First-principles data

compound	symmetry	system	functional	remark	result
Y_N defect in a freestanding h-BN monolayer	-	-	dielectric-dependent range-separated hybrid r2SCAN	the same atoms are lower as another defect; such values missed their lab check	ε(0/+) − E_v 3.48 eV; charge-state transition energy E(+1/0) on the absolute vacuum scale -4.36 eV; ε(-/0) − E_v 5.78 eV; charge-state transition energy E(0/-1) on the absolute vacuum scale -2.06 eV
reaction 2/3 Al(CH3)3(g) + MoO2Cl2(g) → Mo(s) + 2/3 AlCl3(g) + 2 CO(g) + 3 H2(g)	-	-	ωB97M(2) with measured sublimation enthalpies	the same calculation in ωB97M-V missed its lab check	Δ_rH(298 K) 0.93 eV
O at a (10-11)[1-210] STGB in hcp Ru	-	interstitially segregated, 7.6 solute atoms per square nanometre	DFT-r2SCAN	-	shortest oxygen-ruthenium distance 1.97 Å; Q_Bader of solute O -0.98 e; GB expansion along the plane normal, referenced to the clean GB 0.57 Å
gaseous NiOI	-	name: iodooxonickel	ωB97M-V//ωB97X-D3(BJ)	not checked against measurements	adiabatic electron affinity EA_ad 3.42 eV
formation of SiHCl2 and SiCl4 from SiHCl3 and SiCl3 via gas-phase abstraction	-	-	transition-state theory with Eckart tunneling on CCSD(T)//ωB97X-D3(BJ)	this method's rates of abstraction were about tenfold off measurements	log₁₀[k_∞(100 °C)/(cm³ molec⁻¹ s⁻¹)] -25.2; log₁₀[k_∞(200 °C)/(cm³ molec⁻¹ s⁻¹)] -22.9; log₁₀[k_∞(300 °C)/(cm³ molec⁻¹ s⁻¹)] -21.3; log₁₀[k_∞(400 °C)/(cm³ molec⁻¹ s⁻¹)] -20.2
gas-phase reaction Al(CH3)2I → Al(CH2)I + CH4	-	-	r2SCAN+rVV10//PBE0-D3(BJ)	not checked against measurements	ΔH_rxn at 298 K 280.7 kJ/mol
Si substituting for one Ti atom at a depth of 1.3 Å in Al-terminated γ-TiAl(110)	-	Miller indices refer to the four-atom cell	RPBE on rescaled rev-vdW-DF2 geometries	the same calculation in rev-vdW-DF2 missed its lab check on pure metals	substitutional formation energy E_form (Si supplied by solid silicon, Ti removed to solid titanium) -0.14 eV; energy change on moving the impurity to this site from an equivalent site 4.2 Å below the surface -0.17 eV
cubic sodium thallide	Fd-3m, #227	r2SCAN lattice parameters and atomic positions	LAK + Boltzmann transport with a constant mean free path	the same calculation in r2SCAN missed its lab check; the lattice has imaginary phonons at 295 K in one or more functionals	single-band carrier concentration at 295 K from the absolute value of the mean R_H 0.799 ×10²² cm⁻³; μ_H/λ at 295 K (mean free path λ in nm) 3.00 cm²/Vs
MnP-type nickel monosilicide	-	J ∥ [100] on (010), single crystal, Fuchs-Sondheimer-type diffuse surfaces with p = 0	r2SCAN + a Boltzmann size-effect model	not checked against measurements; its bulk resistivity comes from a calculation that missed its lab check	295 K resistivity of a 5 nm-thick film 16.6 μΩ-cm; 295 K resistivity of a 10 nm-thick film 13.1 μΩ-cm; 295 K resistivity of a 20 nm-thick film 10.9 μΩ-cm
amorphous In-Ga oxide (In:Ga = 3:1)	-	In atom (bonded to 5 O at 2.07 to 2.13 Å), defect-free, quenched sample 1	HSE06 on r2SCAN geometries	such values missed their lab check, which had only other elements; a learned potential made the glass	C_Q (e²qQ/h) of ¹¹⁵In -75 MHz
amorphous Si-O-C network in which 9% of the atoms are C and none are H (model stoichiometry Si42C10O64)	-	one H2O molecule, deepest energy well in a single cell, centered 2.11 Å from the closest atom of the undisturbed matrix, with a closest contact of 1.85 Å between O and Si	r2SCAN on r2SCAN+rVV10 geometries	not checked against measurements; the glass is a bond-switching model; for the intact gas, which may also react with the glass	solution energy (relative to the free gas, negative if bound) -0.68 eV
isolated system of one neutral sodium atom and one neutral zirconium atom	-	lowest state found, impact parameter b = 0, vs. E_cm	scalar-relativistic CCSD(T)	not checked against measurements; less sure, as one determinant describes the pair poorly	minimum internuclear distance at a collision energy of 1 eV 2.217 Å; minimum internuclear distance at a collision energy of 3 eV 1.910 Å
gaseous TaF5(SMe2)	-	name: (dimethyl sulfide)pentafluorotantalum	ωB97X-D3(BJ)	-	vibrational zero-point energy 2.452 eV
HF-mediated Si–Ge bond scission in the SiGe model cluster Si(GeH3)2(OH)-GeH3 in water	-	3 extra explicit H2O, [etchant] = 1 M, associative pathway	LC-ωPBE-D3(BJ)/SMD//B3LYP-D4	this method missed its lab check; in ωB97M-V/SMD it lies below a neighboring minimum, so is no barrier from that side	Gibbs free energy of the first transition state (Si-F bond formation and 2 H transfers) relative to the separated reactants at 25 °C 61.8 kJ/mol; TS3 Gibbs energy vs. free reactants (2 H transfers, 25 °C) 72.9 kJ/mol
a-InGaZnO4 obtained at a quenching rate of 270 K ps⁻¹	-	hydroxyl's O at an O vacancy holding two H (charge +2)	LAK on r2SCAN geometries	such values missed their lab check; a learned potential made the glass; some sites include a lasting rearrangement of the glass	site-averaged magnitude of C_Q for ¹⁷O (8 sites) 5.60 MHz; ¹⁷O C_Q magnitude (min of 8 sites) 4.47 MHz; maximum magnitude of the ¹⁷O quadrupolar coupling constant C_Q over 8 sites 6.37 MHz; variability (1 SD) in the magnitude of the ¹⁷O QCC (C_Q) across 8 sites 0.66 MHz
polar Pca2₁ phase of ZrO2 with 12.5 cat.% Sc and 12.5 cat.% Nb	-	at zero stress, single quasirandom Zr24Sc4Nb4O64 supercell without domain walls, tensor axes: 1 long axis, 3 along P (P = 0 in fluorite)	DFT-PBEsol	not checked against measurements	stiffness coefficient C44 78 GPa; stiffness coefficient C55 79 GPa; stiffness coefficient C66 116 GPa